Computed values

When the reaction [C2H5S2]* + HfCl4 → Cl* + [C2H5S2]HfCl3 at a full inhibitor layer of 1,2-ethanedithiol (bound by ethanedithiol + OH* → C2H5S2* + H2O; 3.3 per nm²) on amorphous HfO2 surface bearing 6.7 OH groups per nm² (supercell area of 1.19 nm²) is calculated with r2SCAN+rVV10 (remark: an unconfirmed saddle; one patch of a glass that a learned potential made), the Bader charge of the reacting S atom at the transition state is -0.64 e and the Bader charge of the reacting Cl atom at the transition state is -0.70 e.
When the reaction [C2H4S2]H* + Ru(EtCp)2 → [C2H4S2]Ru(EtCp)* + EtCpH (Ru(EtCp)2 = bis(ethylcyclopentadienyl)ruthenium) at a full inhibitor layer of 1,2-ethanedithiol (bound by ethanedithiol → C2H5S2* + ½ H2; 6.1 per nm²), less one molecule per cell, on pristine Cu(111) (supercell area of 1.48 nm²) is calculated with r2SCAN+rVV10 (remark: an unconfirmed saddle; the reference layer relaxed to a lower form), the Bader charge of the reacting S atom at the transition state is 0.03 e, the Bader charge of the reacting H atom at the transition state is -0.03 e, the Bader charge of the reacting Ru atom at the transition state is 0.69 e and the Bader charge of the reacting C atom at the transition state is -0.06 e.
We ran r2SCAN+rVV10 on the reaction [C2H5S]* + Mo(CO)6 → [C2H5S]Mo(CO)5* + CO at a full inhibitor layer of diethyl sulfide (bound by Et2S → C2H5S* + C2H5*; 2.2 per nm²), less one molecule per cell, on TiN (100), bare (supercell area of 1.78 nm²) (remark: an unconfirmed saddle) and found that its Bader charge of the reacting S atom at the transition state is -0.49 e, its Bader charge of the reacting Mo atom at the transition state is 1.46 e and its Bader charge of the reacting C atom at the transition state is 1.04 e.